Simulation summary

crystal & system & method & ²⁷Al quadrupolar coupling constant [MHz] & site spin magnetisation (Voronoi-cell integration) [electrons] \\
\hline
wurtzite aluminum nitride & complex of a zinc dopant on an aluminum site and a lithium dopant on an aluminum site, charge 0, spin 3/2, about Cs symmetry, nucleus: Al with 4 N at 1.87 to 1.89 Å, 1.89 Å from the atom with the most spin, mean of 2 alike, the higher in isotropic coupling's size of 2 such & r²SCAN on HSE06 geometries & 3.12 & -0.004 \\